Calculated properties

At the LC-ωPBE-D3(BJ)/SMD//B3LYP-D4 level, the aqueous reaction Si(OH)$_3$-OH + H$_3$PO$_4$ (Si-O bond cleavage) (2 extra explicit H2O, [etchant] = 1 M, associative pathway) (remark: this method missed its lab check) shows a free energy of the product complex with respect to the isolated reactants at 25 °C of 8.8 kJ mol⁻¹.

At the PBEsol + harmonic transition-state theory on rescaled r²SCAN geometries and vibrations level, $\mathrm{S_{i}}$ migration in tungsten carbide (WC) (space group P-6m2) (resting configuration: S substituting for C, displaced C atom pushed off its site, minimum-diffusivity direction [001]) (remark: not checked against measurements; the small cell strains the saddle, raising its energy; a lower path may have been missed; most of the impurity would be trapped at vacancies, so a measured diffusivity would be lower) shows a common logarithm of the diffusion constant in m² s⁻¹ at 100 °C of -74.9, a common logarithm of the diffusion constant in m² s⁻¹ at 400 °C of -44.7, a common logarithm of the diffusion constant in m² s⁻¹ at 800 °C of -30.7, an effective activation energy of diffusivity, −k$_B$ d(ln D)/d(1/T), at 400 °C of 5.02 eV and a log10 of the diffusion pre-exponential factor D$_0$ (m²/s) at 400 °C of -7.1.

At the TASK level, nitrogen on the silicon site near the Si$_3$N$_4$/silicon(001) interface (located in Si, interface 1 at a distance of 4.3 Å) (remark: one site in one model; shallow levels aren't counted) shows an equilibrium trap charge state with E$_F$ at E$_v$ of Si of 1 e and an equilibrium defect charge for the Fermi level at E$_C$ of Si of -1 e.

According to ωB97M-V//ωB97X-D3(BJ), the gas-phase dissociation Mo(CO)5(py)⁺ → Mo(CO)4(py) + CO⁺ (py: pyridine) (remark: not checked against measurements; far from the other functionals) has a reaction energy for dissociation at 0 K of 8.84 eV.

According to rev-vdW-DF2//r²SCAN+rVV10, the removal of one surface atom as C(g) on diamond(100)-(2×1), with one H on each dimer atom, after adsorbing 7.9 O per nm² (1.01 nm² surface cell) (remark: not checked against measurements; an upper bound) has an E$_{rem}$, lowest value among the sites found, any ligands sourced from the surface of 10.14 eV.

At the r²SCAN ΔSCF on HSE06 geometries level, a Ga atom (bonded to 1 O at 1.84 Å, 2 N at 2.00 to 2.03 Å and 1 Ga at 2.61 Å; 1.8 Å from the defect's centre; 0.8 Å into the GaN from the interface) at an N vacancy (charge -1; 0.6 Å into the GaN from the interface) in a stack of SiO$_2$/GaN(1-100) interface (remark: atoms' shifts narrowly missed their lab check; one small model of the interface) shows a Ga 2p XPS chemical shift relative to the average binding energy inside defect-free GaN of -0.96 eV.

At the r²SCAN + one-dimensional multiphonon theory with HSE06 coupling level, Mn replacing Mg (MnMg) in rock salt magnesium oxide (total spin moment of 3 μB in the +2 charge state and 4 μB in the +1 charge state) (remark: the carrier changes its orbital on the way; from an extrapolated curve; other routes probably dominate; such values missed their lab check badly, and real capture can be far faster) shows an electron capture cross-section σ$_n$ at room temperature via direct multiphonon emission, defect charge q = +2 before capture of 1.9e-22 cm².

According to DD-r²SCAN, Au on Ti's site in tetragonal SrTiO3 (space group I4/mcm) (net spin 1 μB at charge 0 and 0 μB at charge -1) (remark: one charge is never the lowest (negative U); depends on the cell's size; may include a distortion of the host itself; such values missed their lab check) has a photon energy of vertical emission on electron capture at charge 0, if radiative of 0.45 eV, an E$_{abs}$ for electron photoemission to the conduction band from q = -1 (vertical) of 2.90 eV, an E$_{em}$^vert (h⁺ capture, initial q = -1) of 0.85 eV and a vertical photoionisation energy for hole release from charge state 0 of 3.30 eV.

According to ωB97M-V/C-PCM//B3LYP-D4, the H$_3$PO$_4$-mediated scission of the Si–O bond of Si(CH$_2$CH$_2$CF$_3$)(OH)$_2$-OSiH$_3$, a cluster model of a low-κ film or a silane monolayer, in water (3 extra explicit H2O, [etchant] = 1 M, associative pathway) (remark: this method missed its lab check; the change with temperature is unreliable; a lower path may exist) has a log10 of the pseudo-first-order Eyring rate constant per bond in s⁻¹ at 80 °C and 1 mol/L etchant of -0.7 and a log10 of the pseudo-first-order Eyring rate constant per bond in s⁻¹ at 160 °C and 1 mol/L etchant of -0.3.

At the PBE0-D3(BJ) on r²SCAN+rVV10 geometries level, the reaction Ge-O + HCl → Ge-Cl + H-O of one molecule with one Ge-O bond in GeO$_2$ in the amorphous state (lowest located in a site search for this bond type) (remark: the same calculation in r2SCAN+rVV10 missed its lab check on reaction energies; a learned potential made the glass; the attacked bond doesn't fully break) shows a product-state energy with the free molecule plus empty glass as the zero of energy (negative = more stable) of -0.89 eV.

At the r²SCAN level, MgZnO$_2$, Pmc2₁ phase, with 12.5% of Mg replaced by Nb (2.6 × 10^21 cm^-3) (non-SOC calculation, ordered alloy host at its undoped r2SCAN lattice constants, periodic neutral impurity array) (remark: the same calculation in HSE06 missed its lab check) shows a theoretical E$_g$(charged) − E$_g$(neutral) for the undoped host with as many extra electrons in jellium of -0.062 eV, a blue shift of the absorption edge of the undoped host at the same electron concentration in jellium of 1.539 eV, an optical effective mass for the same electron doping modelled by a uniform neutralising background instead of dopants of 0.599 m_0 and an intraband plasma frequency of the pure host at equal electron doping with a homogeneous neutralizing background of 2.47 eV.

At the PBEsol ΔSCF on r²SCAN geometries level, the Cu–Ga complex (CuZn–GaZn) in wurtzite zinc oxide (space group P6$_3$mc) (charge 0, atom: O with 1 Ga at 1.83 Å, 2 Zn at 1.97 Å and 1 Cu at 2.38 Å, 1.8 Å from the defect) (remark: such values missed their lab check) shows an O 1s XPS chemical shift relative to the defect-free host of 0.02 eV.